Computed values

compound & symmetry & case & method & remark & result \\
\hline
Pb3Hg3STe5 & Pmmm, No. 47 & - & r2SCAN meta-GGA & doubtful: the k-mesh, or the interpolation on it, may be too coarse & average distance from each atom to its closest neighbor 3.052 angstrom; unit-cell parameter a 4.442 angstrom; unit-cell parameter b 6.148 angstrom; lattice constant c 13.35 angstrom \\
Re2Se3Te & P3m1, No. 156 & on the lattice of W2Se3Te & PBE+D3(BJ) & - & average distance from each atom to its closest neighbor 2.555 angstrom; average distance from the Re site to its 6 nearest neighbors 2.577 angstrom \\
Mo2Se3Te & P3m1 & -3% biaxial strain in the (0001) plane, other dimensions held & PBE+D3(BJ) & - & average distance from each atom to its closest neighbor 2.543 angstrom; shortest center-to-vertex distance in the Mo coordination polyhedron 2.507 angstrom; first-shell Mo bond distance (max.) 2.691 angstrom \\
PbSnAs2 & R3m, No. 160 & on the lattice of PbSnP2 & PBE+D3(BJ) & - & average distance from each atom to its closest neighbor 2.632 angstrom; mean radius of the first coordination shell around the arsenic site 2.673 angstrom \\